DFT results

Mo4S5Se3 (space group P3m1, trigonal), bismuth on the molybdenum site (site 1 of 4), on 1 of 12 sublattice sites by PBE+D3(BJ) (remark: doubtful) -> total magnetization of the cell 0.491 μ_B, largest atomic spin magnetic moment 0.179 μ_B
rock-salt BrCs, (001) surface, film thickness 3.6 Å by revPBE+D3(BJ) -> valence band maximum below the vacuum level 5.4 eV [experiment: BrCs (Pm-3m): ionisation energy = 7.29 eV (photoelectric threshold)]
C6NbTa2V3 (space group P-6, hexagonal) by DFT-LDA -> mean density of states in a window of roughly ±0.4 eV centred on EF 0.524 states/eV per atom
Hf2S3Se3Sn, phosphorus on the selenium site (site 3 of 3) in a sheet, on 1 of 9 sublattice sites by SCAN -> work function φ 6.2 eV
ClCs (space group Pm-3m, cubic), (110) surface, film thickness 11.2 Å by GGA-PBE -> valence band maximum below the vacuum level 5.4 eV [experiment: ClCs (Pm-3m): ionisation energy = 7.71 eV (photoelectric threshold)]
CaFeOS (space group P6_3mc, hexagonal), neutral sulfur vacancy, 32-atom supercell by GGA-PBEsol (remark: not the ground state) -> mean density of states in a window of roughly ±0.4 eV centred on EF 0.508 states/eV per atom, spin polarization near the Fermi level -77.48 %, total magnetization of the cell 31.87 μ_B, largest atomic spin magnetic moment 3.055 μ_B
antifluorite Na2Se (space group Fm-3m), Sr substituting for Na, 1 in 32 by GGA-PBE -> a-axis lattice constant 6.903 Å, mean distance between the dopant and its 4 nearest neighbours 2.994 Å, atomic volume change ΔΩ/Ω0 2.642 %
AlCOSc (space group P6_3mc, hexagonal) by r²SCAN -> calculated max. energy gap near EF 1.563 eV, calculated HOMO-LUMO gap 1.563 eV
Al2In4N8ScY (space group Fmm2, orthorhombic) by SevenNet-0 (machine-learned potential) -> ω_max(Γ) of the simulation cell 626.5 cm⁻¹
BiCu6Zn (space group P-6m2, hexagonal) by r²SCAN -> cell volume per atom 14 Å3/atom
FH3Na4 (space group P4/mmm, tetragonal), (110) surface, film thickness 9.6 Å by HSE06@PBE -> valence band maximum below the vacuum level 5.1 eV
Al6AsP3Sb2 (space group C2, monoclinic) by GGA-PBE (remark: doubtful) -> me* 0.28 m_e
Ta5SbAs3 (space group Cm) by GGA-PBEsol -> enthalpy of formation -0.5 eV/atom
CoCuAl (space group F-43m), (110) surface, 7.7 Å film by DFT-LDA -> magnetic moment 0.5 μB/atom
β-GaSe (space group P6_3/mmc, hexagonal), 2D sheet, layer count 1 by PBEsol+D3(BJ) -> electron affinity χ 3.6 eV [experiment: GaSe (phase not stated): electron affinity = 3.35 eV]
zinc-blende AlN, (110) surface, film thickness 6.2 Å by GGA-PBE -> electron affinity χ 3.1 eV [experiment: AlN (wurtzite, P63mc): electron affinity = 1.9 eV (298 K)]